AlMe3 adsorbed on Mo(110), with half a layer of O in threefold hollows (2×1), non-dissociative adsorption, θ = 0.89 nm⁻²; r2SCAN+rVV10 (remark: at best metastable, as a reacted form is lower in r2SCAN+rVV10); shortest bond from adsorbate C to surface Mo 2.33 Å; shortest bond from adsorbate Al to surface O 1.85 Å; largest change in Al-C bond length on adsorption 0.214 Å; largest change in C-H bond length on adsorption 0.027 Å
CHNH₂ on Mo/N-terminated β-Mo₂N(001); rev-vdW-DF2; shortest bond from adsorbate C to surface Mo 2.11 Å; shortest bond from adsorbate N to surface Mo 2.26 Å; C-H bond length within the adsorbate 1.11 Å; C-N bond length within the adsorbate 1.49 Å; N-H bond length within the adsorbate 1.03 Å